r²SCAN+rVV10 predicts that a Ru atom (bonded to 6 C, and to 4 Ir of the surface) of intact adsorbed RuCp2 on bare Ir(111) surface (coverage 0.98 per nm²) (remark: partly dissociated, with a bond stretched by over 18%; at best metastable, as a reacted form is lower) has a d_min(Ru–C) of 2.16 Å, a maximum Ru–C bond length of 2.29 Å, a minimum Ru–Ir bond distance to the substrate of 2.53 Å, a maximum Ru–Ir bond distance to the substrate of 3.23 Å and a vertical distance above the highest heavy atom of the adsorbate-free surface of 2.1 Å.